formula & system & theory & remark & result \\
\hline
SiH3SiH2SiH2 adsorbed on Ru/Si-terminated CsCl-type RuSi(110) precovered with 2.1 tmm per nm² & 0.97 nm² cell, tmm: trimethylenemethane & rev-vdW-DF2 & this method missed its lab check on clean surfaces; the surface itself rearranges; an adsorbate has partly split & ΔE$_{form}$ (ref. SiH$_4$(g) and H$_2$(g)) -3.35 eV; change in adsorption energy relative to the clean surface (positive = weaker binding) -0.02 eV \\
H interstitial near the Al$_2$O$_3$/4H-SiC(0001) interface & 3.8 Å into the amorphous Al2O3 from interface 2, the C face, (000-1), of 4H-SiC against Al2O3, bonded to 2 O at charge +1, bonded to 1 O at charge -1, Fermi level at the VBM of 4H-SiC, against H2 molecules & r²SCAN & one site in one model; involves a charge that breaks a bond of the interface's own; the H stays a proton, with its electrons on the stack's own atoms; not checked against measurements & formation energy (q = -1) 0.00 eV \\